Simulation summary

Calculations on the recoil ejection of F from the surface of initially bare cubic TaN(100), then modified (added F: 5.2 per nm²) (kick along the outward normal to the F atom, which has 1 F-Ta bond to the surface and is outermost, 0.77 nm² cell at 0 K, one trajectory after a recoil of 6.21 eV) with r2SCAN molecular dynamics (remark: the fragment may still share charge with the slab where its flight was stopped) yield a rise of the F (at 7.09 fs) of 0.53 Å, a rise of the F (at 15.59 fs) of 1.06 Å, a rise of the F (at 24.29 fs) of 1.51 Å, a rise of the F (at 36.88 fs) of 2.04 Å and a rise of the F (at 51.23 fs) of 2.57 Å.